Computed values

Formula  Space group  System  Theory  Remark  Result
hydroxylated monoclinic HfO2(001) surface (7.6 bridging OH/nm²)  -  C atom (bonded to 2 O, and to O of the surface) of intact adsorbed CO2, surface coverage 0.95 nm⁻²  PBEsol ΔSCF on r2SCAN+rVV10 geometries  not checked against measurements; a bond of the surface opens  shift in C 1s core ionisation energy relative to carbon attached to 2 O in CO2 gas -3.33 eV
amorphous Al2O3 with 7.2 F per nm²  -  surface Al atom (bonded to F and 2 O, and to C of the adsorbate; 1.1 Å below the adsorbate-free surface's top heavy atom) beside reacted CF2 (split into CF (on Al and O) and F (on Al)), coverage 0.90 per nm²  HSE06 ΔSCF on r2SCAN+rVV10 geometries  its lab check passed, but had no case like this; one small patch, and a learned potential made the glass; the surface is metastable, as it has a lower form; its calibration, in a metal, may not carry over; other products may be lower  BE(Al 2p3/2) relative to E_vac of the surface prior to adsorption (single-line experimental calibration) 80.61 eV
initially bare rutile GeO2(110), after replacing 8.4 O per nm² by S  -  1.07 nm² surface cell  HSE06//r2SCAN+rVV10  a rebuilt layer, which a real surface needn't reach; sensitive to the slab's thickness  shift of the vacuum level from the unmodified surface, relative to the potential deep in the slab 0.09 eV
amorphous indium gallium oxide with an atomic In:Ga ratio of 1:1  -  mean spectrum of 64 random O atoms, defect-free, 1 eV broadening, energy axis calibrated against the measured ZnO peak  LAK with a full core hole on r2SCAN geometries  not checked against measurements; a learned potential made the glass  O K-edge absorption cross section at the 1st of 2 peaks 0.90 Mb; σ_abs at O K-edge peak 2 of 2 0.75 Mb
SiMe3(NMe2) adsorbed on bare anatase TiO2(001)  -  adsorbed as the whole molecule, 0.78 per square nanometre  r2SCAN+rVV10  the clean slab may have lower forms; the real surface's reconstruction is left out  shortest adsorbate–surface N–Ti distance 2.19 angstrom; largest Si-N bond length change, adsorbed minus free molecule 0.095 angstrom; largest C-N bond length change, adsorbed minus free molecule 0.046 angstrom; largest Si-C bond length change, adsorbed minus free molecule -0.018 angstrom
cubic dysprosium oxide  -  gold-on-dysprosium substitution, Wyckoff 24d, CN = 6 (O), d$_{avg}$ = 2.28 Å, optimal growth conditions for incorporation, μ_Au = μ_Au(element) + (0 eV), μ_Dy = μ_Dy(element) + (-7.83 eV)  r2SCAN with HSE06 band edges  an unsure finite-size correction; the guest's 4f shell is frozen; not checked against measurements  E_form at the VBM (q = -4) 18.05 eV
wurtzite gallium nitride  P63mc  Ca–Sc complex (Ca_Ga–Sc_Ga), charge 0, spin 1/2, about C1 symmetry, nucleus: Ga with 4 N at 1.92 to 1.96 Å, 1.96 Å from the atom with the most spin, the higher in isotropic coupling's size of 2 such  DD-PBE0 on HSE06 geometries  -  nuclear quadrupole coupling constant (NQCC) of gallium-69 20.7 MHz; N↑ − N↓ in the atom's Voronoi cell -0.007 electrons
a regular O atom near the interface of Al2O3 on cation-terminated In0.5Ga0.5As(001)  -  0.8 Å into the amorphous Al2O3 from interface 2, the lower cation-terminated (001) face of In0.5Ga0.5As against Al2O3, total charge +1, reaction: H in a bond of the channel → H on the interface's O  HISS + transition-state theory with a kT/h prefactor  one path at one site in one model; the bonds that change differ from those named; not checked against measurements  common logarithm of the forward rate coefficient in s⁻¹, with zero-point correction, at 125 °C -0.1; common logarithm of the forward rate coefficient in s⁻¹, with zero-point correction, at 400 °C 5.4
amorphous gallium zinc oxide with an atomic Ga:Zn ratio of 1:1  -  O atom (bonded to 1 Ga and 2 Zn; 3.43 Å from the defect) at interstitial H (charge +1; as a hydroxyl; nearest metals Zn at 2.3 Å, Ga at 2.6 Å, Ga at 2.6 Å, Zn at 2.6 Å and Zn at 2.7 Å)  r2SCAN  such values missed their lab check; a learned potential made the glass  electric quadrupole coupling constant C_Q of the O-17 nucleus 5.83 MHz; asymmetry parameter of the nuclear quadrupole interaction 0.48
SiH3N(CH3)2/acac-covered CoSi2(111) (Si-terminated, 3.4 acac/nm²)  -  1.49 nm² cell, acac: acetylacetonate  RPBE//rev-vdW-DF2  the same calculation in rev-vdW-DF2 missed its lab check on clean surfaces; the surface itself rearranges; the layer rearranges into a lower form than its reference; an adsorbed state may be short-lived; it may split as it lands; the layer has a lower arrangement that the search missed  Ead (negative = bound) 0.16 eV
Pt(MeCp)Me3 adsorbed on Ge(100)-(2×1), with one OH and one H on each dimer, and every OH on the same side of the row  -  coverage 0.78 per nm², intact  RPBE-D3//r2SCAN+rVV10  not checked against measurements  energy of adsorption, negative when adsorption is favorable -0.64 eV
an N dangling bond (backed by two Ga and one Al) near the interface of Si3N4 on the polar faces of Al0.25Ga0.75N  -  0.8 Å into the Al0.25Ga0.75N from interface 2, the N face, (000-1), of Al0.25Ga0.75N against Si3N4, total charge 0, reaction: N-H + H′2 → N-H′ + HH′  RPBE  one path at one site in one model; more than one step, with one saddle converged; not checked against measurements  Ea (forward) 1.50 eV; backward barrier 1.50 eV
bcc W Σ5 (210)[001] symmetrical tilt grain boundary containing Mg  -  with 1.11 solute atoms per square nanometre  RPBE  the same calculation in r2SCAN missed its lab check  minimum segregation energy over all sites, relative to the most stable bulk W site (negative if bound) -0.80 eV
an O vacancy holding one H in amorphous In-Al oxide (In:Al = 2:1)  -  charge +1, with H bonded to In at 1.79 Å, In at 2.01 Å, and 2.60 Å from the nearest O  r2SCAN  a learned potential made the glass; this method's wavenumbers just missed their lab check  frequency of the highest harmonic H mode 1651 cm^-1; net charge on H by Bader partitioning -0.43 e
aqueous acid attack by H3O⁺ on cluster-modeled TiO2 (TiF3-OTi(OH)3) with hydrolytic Ti-O bond rupture  -  with 3 extra water molecules treated explicitly, 1 mol L⁻¹ etchant, via hydrolysis  PBE0-D3(BJ)/SMD//B3LYP-D4  this method missed its lab check; the change with temperature is unreliable; the metal has fewer neighbors than in many solids, so may react far more easily than its film; the metal may hold too few waters; ωB97M-V's barriers on metals are below measured ones; forms with a further bridge, which can be much lower, were left out  log10 of the reaction rate per bond in 1/s from the Eyring equation at 80 °C with 1 M etchant 5.2; log10 of the reaction rate per bond in 1/s from the Eyring equation at 160 °C with 1 M etchant 6.3
TaSi2  P6222  free-standing 1.13 nm thick (10-11) film, 29 atomic layers, both faces Si-terminated and cut 0.67 Å above the next Si layer, 300 K, current along [1-210]  PBEsol + non-self-consistent spin-orbit coupling on rescaled r2SCAN geometries  not checked against measurements  ballistic conductance per unit width for a Fermi level shift of -0.2 eV 4.14 G₀/nm; ballistic conductance per unit width for a Fermi level shift of -0.1 eV 3.54 G₀/nm; ballistic conductance per unit width for a Fermi level shift of +0.1 eV 2.78 G₀/nm; ballistic conductance per unit width for a Fermi level shift of +0.2 eV 2.15 G₀/nm